First-principles data

compound; case; method; remark; direct nonradiative multiphonon electron capture cross section at T = 300 K, initial charge state -1 [cm²]
rutile TiO2; substitutional Pd impurity at the Ti site, net spin 1 μB at charge -1 and 2 μB at charge -2; HISS + one-dimensional multiphonon theory with HSE06 coupling; "depends on the cell's size; from an extrapolated curve; other routes probably dominate; such values missed their lab check badly, and real capture can be far faster"; 3e-18